Relaxed structures from a DFT study of C on Si's site near the interface of SiO2 on the polar faces of 4H-SiC (model 3)

They can include metastable forms and reference structures, such as a clean host or a free molecule. Learned potentials proposed many of the starting structures, and made any amorphous part.

A periodic cell (C92H8O62Si118, charge +1, net moment 1 μB), relaxed in HSE06:
280
Lattice="11.0972 0 0 -0.4268 11.089 0 -0.2774 0.1456 26.3739" pbc="T T T"
C 4.119 4.495 0.606
C 3.277 7.486 0.596
C 8.033 0.79 0.678
C 5.03 1.527 0.704
C 10.128 3.014 0.735
C 7.134 3.765 0.681
C 1.153 5.222 0.748
C 5.509 9.648 0.685
C 0.039 0.057 0.755
C 1.956 2.184 0.75
C 9.294 5.969 0.798
C 6.312 6.712 0.767
C 0.334 8.175 0.796
C 8.512 8.982 0.821
C 2.412 10.415 0.836
Si 3.714 2.751 1.233
Si 9.772 1.265 1.278
Si 6.738 2.028 1.309
Si 0.725 3.499 1.336
Si 8.846 4.244 1.321
Si 5.847 4.982 1.299
Si 2.866 5.741 1.262
Si 8.028 7.207 1.349
Si 5.013 7.944 1.302
Si 4.188 10.886 1.282
Si -0.106 6.458 1.365
Si 2.031 8.662 1.371
Si 10.23 9.449 1.409
Si 7.176 10.185 1.37
Si 1.626 0.546 1.624
C 9.73 1.277 3.206
C 6.728 2.023 3.202
C 3.723 2.761 3.163
C 0.745 3.499 3.23
C 8.854 4.238 3.219
C 5.86 4.98 3.191
C 2.885 5.731 3.175
C 8.017 7.218 3.236
C 5.011 7.945 3.199
C 7.167 10.165 3.245
C 4.169 10.89 3.201
C -0.099 6.46 3.251
C 2.042 8.67 3.26
C 10.178 9.428 3.29
C 1.615 0.546 3.417
Si 6.302 0.299 3.844
Si 8.439 2.51 3.834
Si 5.437 3.257 3.81
Si 2.458 3.999 3.812
Si 7.577 5.476 3.831
Si 4.588 6.218 3.814
Si 6.725 8.434 3.845
Si 3.346 1.05 3.881
Si 0.311 1.794 3.904
Si 10.565 4.737 3.853
Si 1.609 6.948 3.854
Si 9.727 7.698 3.875
Si 3.744 9.172 3.855
Si 0.769 9.888 3.942
Si 8.88 10.655 3.872
C 6.302 0.296 5.741
C 8.437 2.513 5.736
C 5.442 3.258 5.715
C 2.462 3.997 5.716
C 7.58 5.476 5.732
C 4.594 6.22 5.711
C 1.611 6.956 5.747
C 6.726 8.429 5.743
C 3.331 1.048 5.774
C 0.323 1.789 5.79
C 10.574 4.74 5.753
C 9.724 7.696 5.77
C 3.743 9.177 5.755
C 0.764 9.902 5.82
C 8.871 10.649 5.768
Si 6.723 2.024 6.342
Si 5.867 4.986 6.329
Si 2.89 5.722 6.313
Si 1.614 0.554 6.401
Si 9.713 1.288 6.382
Si 3.743 2.777 6.353
Si 0.761 3.516 6.371
Si 8.864 4.243 6.35
Si -0.09 6.465 6.373
Si 8.013 7.2 6.36
Si 5.018 7.938 6.352
Si 2.045 8.67 6.394
Si 10.145 9.417 6.406
Si 7.157 10.151 6.367
Si 4.174 10.898 6.38
C 6.716 2.023 8.228
C 8.873 4.251 8.237
C 5.862 4.991 8.228
C 2.888 5.726 8.19
C 8.025 7.202 8.248
C 1.61 0.55 8.301
C 9.718 1.287 8.261
C 3.731 2.781 8.25
C 0.77 3.517 8.276
C -0.077 6.474 8.279
C 5.014 7.933 8.254
C 2.04 8.669 8.297
C 10.148 9.42 8.299
C 7.155 10.141 8.258
C 4.162 10.898 8.267
Si 7.154 3.755 8.826
Si 4.143 4.508 8.819
Si 3.311 7.419 8.848
Si 10.988 0.059 8.927
Si 8.005 0.787 8.854
Si 5 1.547 8.871
Si 2.041 2.276 8.916
Si 10.15 3.012 8.873
Si 1.21 5.244 8.851
Si 9.311 5.976 8.877
Si 6.321 6.716 8.852
Si 0.329 8.2 8.939
Si 8.445 8.918 8.914
Si 5.439 9.662 8.879
Si 2.462 10.395 8.917
C 7.988 0.781 10.723
C 7.122 3.779 10.689
C 6.344 6.722 10.728
C 10.975 0.068 10.833
C 4.96 1.585 10.758
C 2.038 2.264 10.825
C 10.177 3.035 10.754
C 3.963 4.667 10.78
C 1.43 5.313 10.832
C 9.376 5.98 10.762
C 3.25 7.19 10.826
C 8.45 8.908 10.825
C 5.401 9.628 10.765
C 2.458 10.35 10.814
C 2.887 5.72 10.948
C 0.327 8.22 10.856
Si 6.703 2.037 11.273
Si 8.876 4.262 11.309
Si 5.824 5.032 11.283
Si 1.599 0.528 11.438
Si 9.666 1.309 11.415
Si 0.805 3.535 11.424
Si 8.052 7.16 11.429
Si 5.012 7.859 11.379
Si 7.137 10.135 11.374
Si 4.151 10.901 11.396
Si 3.698 2.833 11.486
Si -0.013 6.497 11.466
Si 2.034 8.622 11.499
Si 10.136 9.446 11.511
C 6.7 2.004 13.075
C 8.9 4.265 13.128
C 5.814 4.982 13.089
C 5.007 7.87 13.246
C 7.126 10.118 13.24
C 1.594 0.585 13.313
C 9.596 1.314 13.324
C 0.723 3.539 13.307
C 8.011 7.106 13.345
C 4.175 10.888 13.278
C -0.058 6.492 13.371
C 2.076 8.696 13.433
C 3.768 2.797 13.468
C 10.139 9.464 13.462
Si 6.314 0.342 13.762
Si 0.223 1.795 13.826
Si 8.267 2.662 13.841
Si 6.73 8.364 13.821
Si 3.34 1.022 13.929
Si 5.633 3.301 13.875
Si 10.51 4.772 13.896
Si 7.511 5.264 13.857
Si 4.66 6.145 13.92
C 2.852 5.676 13.954
Si 9.697 7.686 13.997
Si 3.848 9.159 13.959
Si 8.764 10.674 13.98
Si 0.791 9.988 14.057
Si 2.365 3.873 14.18
Si 1.584 7.031 14.157
C 7.143 3.739 15.077
O 6.446 0.581 15.37
O 0.027 1.819 15.43
O 6.713 8.307 15.441
O 10.253 4.861 15.527
O 5.106 5.98 15.487
H 9.68 7.647 15.475
O 3.371 0.842 15.551
O 4.226 9.125 15.584
O 8.448 10.707 15.608
O 0.996 10.219 15.692
O 1.996 3.504 15.763
O 1.511 7.333 15.775
H 7.143 3.746 16.162
Si 7.11 11.136 16.44
Si 5.566 8.773 16.485
Si 2.361 0.128 16.601
Si 0.906 2.55 16.562
Si 10.526 4.856 17.126
Si 4.781 6.094 17.062
O 3.211 5.961 17.275
Si 1.827 6.756 17.26
O 6.299 9.987 17.26
O 1.587 1.342 17.363
O 7.911 1.226 17.452
O -0.134 3.342 17.507
O 5.262 7.575 17.519
O 0.701 5.694 17.577
O 5.487 4.895 17.845
O 2.707 10.5 17.806
O 9.355 5.543 18.005
O 1.831 7.777 18.502
Si 7.603 1.674 18.956
O 7.03 3.182 18.996
Si 5.722 4.1 19.23
O 10.502 7.649 19.446
Si 2.578 10.521 19.426
Si 9.614 6.278 19.455
O 4.465 3.167 19.629
O 6.534 0.683 19.674
O 8.995 1.605 19.777
Si 0.899 8.208 19.768
O 1.158 9.816 19.84
O 3.832 9.613 19.916
O 3.061 0.934 20.044
O 8.154 6.68 19.989
O 5.992 5.194 20.381
O 10.383 5.17 20.364
O 5.855 7.846 20.521
Si 3.842 2.17 20.757
Si 6.769 6.547 20.799
Si 4.769 8.928 21.042
O 1.323 7.634 21.228
Si 6.28 0.593 21.285
Si 9.053 1.676 21.384
O 5.021 1.524 21.659
O 2.927 3.049 21.75
O 5.589 10.151 21.734
O 9.428 3.166 21.83
Si 10.353 4.48 21.824
O 10.117 0.638 22.003
O 7.6 1.23 21.97
O 2.79 5.706 22.099
O 3.793 8.144 22.052
Si 2.461 7.279 22.322
O 0.701 4.138 22.426
O 7.132 6.398 22.371
Si 2.299 4.253 22.617
O 9.647 5.533 22.803
O 8.768 9.623 23.279
Si 8.262 5.993 23.439
Si 9.507 11.054 23.451
O 2.025 7.591 23.887
O -0.122 11.044 24.122
O 2.71 4.189 24.201
O 8.676 7.269 24.32
Si 8.078 8.734 24.438
O 9.025 0.816 24.471
O 7.752 4.919 24.503
O 6.472 8.628 24.543
O 5.274 4.113 24.621
O 7.154 2.431 24.675
O 3.976 9.102 24.701
O 5.957 11.108 24.684
O 4.087 6.398 24.773
Si 3.915 4.815 25.106
Si 3.183 7.725 25.062
Si 7.594 0.991 25.196
Si 6.756 3.875 25.199
Si 5.396 9.675 25.203
Si 0.825 0.402 25.571
O 1.364 1.972 25.727
O 8.557 9.417 25.814
O 1.746 10.562 25.804
H 4.762 1.653 25.98
H 9.883 3.181 26.011
H 0.821 5.359 26.024
H 6.054 6.862 26.046
H 9.044 6.134 26.082
H 0.054 8.334 26.074

A periodic cell (C92H8O62Si118), relaxed in HSE06:
280
Lattice="11.0972 0 0 -0.4268 11.089 0 -0.2774 0.1456 26.3739" pbc="T T T"
C 4.113 4.498 0.617
C 3.266 7.488 0.592
C 8.027 0.792 0.687
C 5.022 1.529 0.716
C 10.123 3.017 0.747
C 7.128 3.769 0.69
C 5.5 9.65 0.692
C 0.031 0.058 0.765
C 1.95 2.186 0.763
C 1.146 5.223 0.759
C 9.288 5.973 0.803
C 6.305 6.714 0.776
C 0.327 8.177 0.807
C 8.507 8.981 0.827
C 2.405 10.416 0.845
Si 9.766 1.268 1.293
Si 6.731 2.031 1.324
Si 3.707 2.754 1.251
Si 8.841 4.248 1.336
Si 5.84 4.985 1.315
Si 2.858 5.744 1.275
Si 5.003 7.945 1.311
Si 4.18 10.889 1.298
Si 0.72 3.501 1.355
Si -0.113 6.459 1.381
Si 8.022 7.208 1.365
Si 2.024 8.662 1.384
Si 10.223 9.449 1.424
Si 7.17 10.185 1.379
Si 1.619 0.547 1.638
C 9.725 1.278 3.215
C 6.723 2.025 3.211
C 3.717 2.764 3.176
C 0.741 3.501 3.244
C 8.849 4.24 3.229
C 5.853 4.982 3.204
C 2.88 5.734 3.186
C 8.011 7.218 3.248
C 5.003 7.945 3.208
C 4.163 10.891 3.211
C -0.103 6.462 3.263
C 2.036 8.669 3.27
C 10.173 9.428 3.299
C 7.162 10.164 3.251
C 1.61 0.546 3.428
Si 8.435 2.512 3.847
Si 5.431 3.259 3.829
Si 2.454 4.004 3.836
Si 7.569 5.477 3.85
Si 4.579 6.219 3.837
Si 6.297 0.3 3.857
Si 3.341 1.053 3.899
Si 0.307 1.797 3.921
Si 10.56 4.739 3.873
Si 1.605 6.948 3.877
Si 9.722 7.697 3.893
Si 6.717 8.434 3.861
Si 3.738 9.171 3.872
Si 8.875 10.654 3.885
Si 0.765 9.887 3.958
C 6.3 0.296 5.748
C 8.435 2.514 5.743
C 5.439 3.259 5.728
C 2.46 4.003 5.736
C 7.571 5.476 5.746
C 4.585 6.22 5.731
C 3.329 1.052 5.785
C 0.32 1.792 5.801
C 10.57 4.742 5.766
C 1.609 6.954 5.766
C 9.72 7.694 5.783
C 6.717 8.428 5.755
C 3.738 9.176 5.767
C 0.763 9.901 5.832
C 8.867 10.648 5.775
Si 1.611 0.555 6.414
Si 9.711 1.287 6.393
Si 6.722 2.024 6.355
Si 3.74 2.783 6.381
Si 0.758 3.521 6.399
Si 8.86 4.245 6.364
Si 5.857 4.986 6.361
Si 2.886 5.723 6.366
Si -0.091 6.464 6.401
Si 8.007 7.201 6.377
Si 5.008 7.935 6.384
Si 2.043 8.666 6.423
Si 10.143 9.416 6.422
Si 7.154 10.15 6.38
Si 4.171 10.898 6.391
C 6.719 2.021 8.234
C 8.868 4.25 8.243
C 2.883 5.727 8.238
C 1.607 0.553 8.305
C 9.716 1.283 8.266
C 3.732 2.788 8.267
C 0.767 3.525 8.292
C 5.849 4.989 8.251
C -0.076 6.471 8.294
C 8.019 7.202 8.258
C 5.002 7.928 8.276
C 2.042 8.665 8.316
C 10.147 9.42 8.31
C 7.154 10.14 8.266
C 4.163 10.897 8.269
Si 7.146 3.757 8.835
Si 10.989 0.059 8.936
Si 8.007 0.785 8.867
Si 5.001 1.547 8.873
Si 2.041 2.282 8.925
Si 10.149 3.01 8.876
Si 4.124 4.519 8.914
Si 1.22 5.252 8.938
Si 9.311 5.978 8.883
Si 6.312 6.714 8.872
Si 3.299 7.402 8.946
Si 8.445 8.916 8.925
Si 5.438 9.655 8.887
Si 2.461 10.396 8.919
Si 0.331 8.196 8.954
C 7.999 0.773 10.738
C 10.162 3.018 10.749
C 7.127 3.768 10.694
C 6.336 6.72 10.744
C -0.115 0.068 10.844
C 4.98 1.57 10.752
C 2.045 2.278 10.825
C 3.998 4.633 10.836
C 9.361 5.977 10.763
C 8.457 8.906 10.835
C 5.415 9.634 10.767
C 2.463 10.376 10.808
C 1.379 5.3 10.865
C 3.254 7.237 10.882
C 0.335 8.214 10.867
Si 6.713 2.03 11.28
Si 8.871 4.254 11.298
Si 5.826 5.013 11.297
Si 1.61 0.547 11.436
Si 9.673 1.305 11.431
Si 0.78 3.546 11.4
C 2.871 5.706 11.425
Si 8.048 7.155 11.432
Si 4.999 7.876 11.385
Si 7.144 10.129 11.385
Si 4.164 10.903 11.385
Si 3.736 2.832 11.463
Si -0.024 6.475 11.465
Si 2.056 8.649 11.488
Si 10.151 9.441 11.517
C 6.714 1.999 13.088
C 8.901 4.257 13.111
C 5.862 4.996 13.105
C 2.87 5.696 13.148
C 5.028 7.882 13.249
C 1.61 0.601 13.315
C 0.706 3.529 13.265
C 7.139 10.107 13.257
C 4.193 10.892 13.261
C 9.613 1.31 13.362
C 3.799 2.796 13.422
C -0.052 6.49 13.38
C 8.04 7.108 13.351
C 2.083 8.737 13.408
C 10.162 9.468 13.474
Si 6.326 0.334 13.768
Si 0.247 1.813 13.834
Si 8.278 2.664 13.849
Si 4.598 6.133 13.775
Si 6.742 8.342 13.824
Si 3.368 1.04 13.895
Si 5.648 3.313 13.87
Si 2.399 3.949 13.941
Si 10.507 4.762 13.866
Si 7.538 5.271 13.861
Si 1.686 6.988 13.94
Si 3.857 9.166 13.94
Si 9.726 7.689 14.005
Si 8.778 10.66 13.991
Si 0.816 10.007 14.06
C 7.157 3.743 15.086
O 6.458 0.542 15.384
O 0.128 1.935 15.446
O 4.666 5.873 15.4
O 6.695 8.198 15.445
O 3.451 0.864 15.515
O 10.152 4.795 15.488
H 9.707 7.657 15.487
O 2.091 3.721 15.592
O 1.94 7.128 15.571
O 4.234 9.152 15.566
O 8.458 10.648 15.624
O 1.035 10.276 15.704
H 7.158 3.737 16.17
Si 7.108 11.06 16.444
Si 1.085 2.731 16.471
Si 5.537 8.701 16.457
Si 2.421 0.212 16.574
Si 4.627 5.982 17.006
Si 10.508 4.927 17.056
Si 1.872 6.777 17.154
O 1.766 1.526 17.291
O 0.483 6.06 17.32
O 6.296 9.895 17.251
O 5.159 7.464 17.425
O 7.919 1.142 17.466
O 0.13 3.545 17.49
O 3.113 5.821 17.513
O 5.455 4.802 17.715
O 2.729 10.576 17.801
O 9.334 5.46 18.041
O 1.846 7.872 18.35
Si 7.602 1.65 18.942
O 7.026 3.157 18.938
Si 5.72 4.088 19.14
Si 9.647 6.27 19.441
O 10.547 7.634 19.408
Si 2.597 10.543 19.412
O 4.476 3.173 19.625
O 6.529 0.681 19.683
Si 0.949 8.214 19.673
O 8.991 1.605 19.773
O 1.178 9.825 19.807
O 3.846 9.623 19.904
O 8.204 6.709 19.995
O 3.07 0.942 20.066
O 6.011 5.233 20.238
O 10.429 5.185 20.37
O 5.896 7.874 20.488
Si 6.788 6.553 20.744
Si 3.854 2.185 20.758
Si 4.795 8.938 21.02
O 1.418 7.618 21.119
Si 6.284 0.605 21.293
Si 9.058 1.68 21.38
O 5.031 1.544 21.668
O 5.596 10.162 21.736
O 2.933 3.056 21.752
O 9.447 3.17 21.812
Si 10.367 4.487 21.823
O 10.115 0.642 22.01
O 7.605 1.245 21.972
O 3.844 8.131 22.035
O 2.814 5.699 22.095
O 7.106 6.339 22.323
Si 2.498 7.279 22.278
O 0.709 4.151 22.442
Si 2.309 4.258 22.625
O 9.634 5.528 22.794
O 8.758 9.631 23.284
Si 8.236 5.979 23.412
Si 9.499 11.06 23.46
O 2.039 7.605 23.838
O -0.131 11.051 24.133
O 2.708 4.191 24.209
O 8.64 7.267 24.277
Si 8.062 8.735 24.436
O 9.015 0.821 24.479
O 7.736 4.919 24.495
O 6.457 8.637 24.542
O 5.266 4.116 24.631
O 7.146 2.435 24.682
O 3.966 9.111 24.699
O 5.947 11.114 24.692
O 4.075 6.4 24.773
Si 3.171 7.731 25.05
Si 3.909 4.819 25.121
Si 7.585 0.996 25.209
Si 6.748 3.879 25.21
Si 5.383 9.681 25.212
Si 0.817 0.405 25.585
O 1.358 1.974 25.738
O 8.556 9.396 25.816
O 1.738 10.563 25.812
H 4.752 1.657 25.992
H 9.88 3.184 26.024
H 0.812 5.359 26.036
H 9.037 6.138 26.088
H 6.05 6.861 26.056
H 0.046 8.335 26.085

A periodic cell (C92H8O62Si118, charge -1, net moment 1 μB), relaxed in HSE06:
280
Lattice="11.0972 0 0 -0.4268 11.089 0 -0.2774 0.1456 26.3739" pbc="T T T"
C 4.117 4.494 0.606
C 3.275 7.485 0.59
C 0.035 0.056 0.75
C 8.031 0.79 0.675
C 5.027 1.526 0.701
C 1.954 2.184 0.747
C 10.126 3.014 0.732
C 7.131 3.765 0.68
C 1.151 5.222 0.744
C 5.508 9.647 0.681
C 9.293 5.968 0.793
C 6.31 6.711 0.762
C 0.331 8.175 0.792
C 8.511 8.983 0.817
C 2.41 10.414 0.829
Si 3.711 2.75 1.239
Si 9.77 1.266 1.283
Si 6.734 2.028 1.315
Si 0.723 3.498 1.341
Si 8.845 4.244 1.326
Si 5.845 4.983 1.305
Si 2.862 5.74 1.267
Si 5.011 7.943 1.305
Si 4.185 10.886 1.285
Si -0.108 6.457 1.369
Si 8.027 7.206 1.351
Si 2.028 8.661 1.373
Si 10.228 9.448 1.413
Si 7.175 10.184 1.373
Si 1.624 0.546 1.623
C 9.728 1.277 3.201
C 6.726 2.022 3.198
C 3.72 2.76 3.159
C 0.743 3.499 3.226
C 8.852 4.237 3.214
C 5.858 4.98 3.188
C 2.883 5.732 3.17
C -0.101 6.46 3.247
C 8.015 7.218 3.229
C 5.009 7.944 3.194
C 7.165 10.165 3.24
C 4.167 10.889 3.195
C 2.039 8.67 3.254
C 10.175 9.428 3.284
C 1.612 0.545 3.409
Si 6.299 0.299 3.85
Si 8.437 2.51 3.84
Si 5.434 3.257 3.817
Si 2.456 4 3.821
Si 7.575 5.476 3.837
Si 4.584 6.217 3.823
Si 6.723 8.434 3.85
Si 3.343 1.048 3.886
Si 0.309 1.794 3.909
Si 10.563 4.737 3.861
Si 1.607 6.947 3.862
Si 9.724 7.698 3.88
Si 3.742 9.171 3.86
Si 0.766 9.888 3.946
Si 8.878 10.654 3.878
C 6.299 0.295 5.737
C 8.436 2.513 5.732
C 5.44 3.257 5.71
C 2.461 3.998 5.712
C 10.572 4.74 5.748
C 7.579 5.476 5.726
C 4.59 6.219 5.707
C 1.609 6.955 5.743
C 6.724 8.429 5.736
C 3.74 9.175 5.749
C 3.329 1.045 5.765
C 0.32 1.787 5.782
C 9.72 7.697 5.764
C 0.76 9.903 5.812
C 8.868 10.649 5.765
Si 6.72 2.025 6.35
Si 5.865 4.987 6.34
Si 2.887 5.722 6.342
Si 1.612 0.553 6.409
Si 9.713 1.288 6.389
Si 3.738 2.775 6.362
Si 0.76 3.515 6.382
Si 8.864 4.245 6.359
Si -0.093 6.467 6.384
Si 8.009 7.2 6.369
Si 5.016 7.936 6.364
Si 2.04 8.669 6.404
Si 10.144 9.415 6.415
Si 7.155 10.149 6.374
Si 4.17 10.896 6.386
C 6.715 2.023 8.225
C 3.728 2.775 8.234
C 8.872 4.25 8.234
C 5.861 4.99 8.216
C 2.885 5.726 8.2
C 8.019 7.201 8.247
C 5.013 7.933 8.241
C 1.608 0.552 8.299
C 9.717 1.286 8.259
C 0.767 3.515 8.263
C -0.083 6.476 8.265
C 2.036 8.672 8.282
C 10.147 9.419 8.298
C 7.153 10.141 8.255
C 4.16 10.895 8.263
Si 7.149 3.761 8.832
Si 10.989 0.058 8.933
Si 8.004 0.788 8.858
Si 4.994 1.547 8.874
Si 2.041 2.284 8.925
Si 10.155 3.015 8.879
Si 4.138 4.502 8.856
Si 1.205 5.245 8.892
Si 9.313 5.979 8.882
Si 6.309 6.713 8.862
Si 3.306 7.422 8.889
Si 0.334 8.194 8.947
Si 8.443 8.915 8.92
Si 5.436 9.654 8.885
Si 2.458 10.391 8.922
C 7.992 0.78 10.72
C 7.123 3.779 10.689
C 6.33 6.717 10.733
C 10.978 0.066 10.832
C 4.962 1.58 10.754
C 2.042 2.276 10.828
C 10.177 3.033 10.754
C 3.99 4.639 10.752
C 1.398 5.304 10.799
C 9.37 5.981 10.76
C 3.259 7.228 10.796
C 8.452 8.905 10.823
C 5.405 9.628 10.764
C 2.457 10.355 10.813
C 0.337 8.211 10.859
C 2.893 5.72 11.027
Si 6.703 2.038 11.269
Si 8.875 4.263 11.31
Si 5.798 5.019 11.298
Si 1.607 0.539 11.441
Si 9.671 1.312 11.414
Si 0.808 3.565 11.437
Si 8.04 7.152 11.431
Si 4.984 7.857 11.393
Si 7.137 10.133 11.373
Si 4.152 10.902 11.395
Si 3.714 2.858 11.493
Si 0.001 6.473 11.474
Si 2.061 8.609 11.507
Si 10.147 9.436 11.51
C 6.702 2.004 13.071
C 8.898 4.269 13.129
C 5.81 4.988 13.102
C 7.129 10.118 13.237
C 1.597 0.582 13.316
C 9.601 1.313 13.322
C 0.724 3.535 13.319
C 8.01 7.107 13.346
C 5.007 7.865 13.26
C 4.175 10.889 13.277
C -0.057 6.492 13.377
C 2.079 8.692 13.442
C 3.771 2.799 13.471
C 10.143 9.461 13.459
Si 6.313 0.342 13.75
Si 0.231 1.803 13.827
Si 8.269 2.664 13.835
Si 6.722 8.357 13.817
Si 3.342 1.036 13.924
Si 5.625 3.305 13.867
Si 10.521 4.774 13.887
Si 7.497 5.265 13.856
Si 4.591 6.122 13.94
C 2.856 5.678 13.95
Si 9.705 7.676 13.992
Si 3.847 9.149 13.957
Si 0.803 9.974 14.049
Si 8.77 10.674 13.969
Si 2.389 3.955 14.169
Si 1.638 6.977 14.152
C 7.147 3.729 15.076
O 6.443 0.577 15.365
O 0.021 1.796 15.436
O 6.738 8.352 15.444
O 10.261 4.858 15.529
O 5.216 6.014 15.489
H 9.664 7.653 15.471
O 3.377 0.835 15.553
O 4.232 9.134 15.593
O 8.455 10.718 15.606
O 0.988 10.221 15.694
O 1.999 3.479 15.758
O 1.443 7.374 15.777
H 7.151 3.739 16.16
Si 7.111 11.135 16.423
Si 0.919 2.542 16.544
Si 5.576 8.785 16.478
Si 2.357 0.127 16.586
Si 4.803 6.12 17.028
Si 10.561 4.847 17.113
Si 1.828 6.769 17.216
O 3.232 6.009 17.253
O 6.303 10.002 17.27
O 7.905 1.23 17.447
O 1.585 1.33 17.369
O -0.117 3.334 17.509
O 5.288 7.593 17.531
O 0.728 5.687 17.596
O 2.706 10.5 17.804
O 5.474 4.916 17.858
O 9.382 5.527 18.007
O 1.831 7.777 18.491
Si 7.593 1.677 18.941
O 7.017 3.183 19.007
Si 5.711 4.112 19.222
Si 9.628 6.269 19.442
Si 2.574 10.518 19.412
O 10.504 7.647 19.46
O 4.458 3.174 19.64
O 6.529 0.687 19.675
O 8.983 1.609 19.775
Si 0.91 8.2 19.751
O 1.162 9.811 19.849
O 3.83 9.614 19.92
O 8.164 6.665 19.982
O 3.061 0.927 20.053
O 5.992 5.191 20.392
O 10.389 5.172 20.38
O 5.872 7.852 20.521
Si 3.84 2.167 20.754
Si 6.777 6.543 20.787
Si 4.774 8.926 21.032
O 1.335 7.629 21.22
Si 6.276 0.593 21.28
Si 9.044 1.676 21.378
O 5.019 1.524 21.663
O 5.589 10.151 21.733
O 2.923 3.038 21.758
O 9.427 3.162 21.834
Si 10.353 4.476 21.829
O 10.111 0.638 21.998
O 7.596 1.228 21.972
O 3.809 8.129 22.046
O 2.791 5.697 22.1
Si 2.47 7.274 22.313
O 0.7 4.131 22.435
O 7.142 6.401 22.362
Si 2.3 4.247 22.621
O 9.649 5.518 22.822
O 8.768 9.624 23.274
Si 8.26 5.992 23.439
Si 9.502 11.057 23.448
O 2.032 7.59 23.878
O -0.126 11.05 24.118
O 2.707 4.186 24.204
O 8.676 7.272 24.313
Si 8.075 8.736 24.435
O 9.019 0.818 24.465
O 7.734 4.927 24.502
O 6.469 8.63 24.533
O 5.268 4.105 24.62
O 7.155 2.434 24.671
O 3.978 9.099 24.695
O 5.955 11.108 24.68
O 4.086 6.393 24.767
Si 3.913 4.812 25.113
Si 3.184 7.723 25.062
Si 7.59 0.993 25.199
Si 6.75 3.874 25.205
Si 5.395 9.675 25.204
Si 0.82 0.403 25.572
O 1.361 1.972 25.72
O 8.552 9.42 25.808
O 1.743 10.563 25.795
H 4.759 1.654 25.977
H 9.881 3.18 26.008
H 0.818 5.359 26.021
H 6.052 6.859 26.042
H 9.046 6.131 26.079
H 0.051 8.333 26.07
